DFT results

With r²SCAN+rVV10, we obtain for Rb3S6SmTb2 (space group C2/m) a VB1–VB2 splitting of 0.00 eV.